crystal, symmetry, system, theory, remark, surface energy γ [J/m²]
CaNi4Ge6, I-42m, "(100) slab, 9.4 Å film", r2SCAN+SOC, doubtful: it includes the strain energy of another functional's geometry, 1.1
Pt2Al3, P-3m1, "(11-20) slab, 8.4 Å film", rMS-RPBEl, doubtful: it includes the strain energy of another functional's geometry, 1.5
Ti6Pb2O, P-3m1, "(10-10) slab, 20.6 Å film", LDA, doubtful: it includes the strain energy of another functional's geometry, 1.6
VMo4GeSi2, I4/mcm, "(101) surface, 4.3 Å film", PBEsol, -, 2.3